Calculated properties

near-interface O interstitial in SiO₂/Si(111) (amorphous SiO₂ layer, 5.6 Å away from interface 2, bonded to 2 silicon atom(s) when the charge is 0 and 2 when it is -2) was studied in TASK (remark: one site in one model; shallow levels aren't counted; the defect moves or rebonds away from this site; its depth differs with its charge), where its q for all E_F within the Si band gap equals -2 e.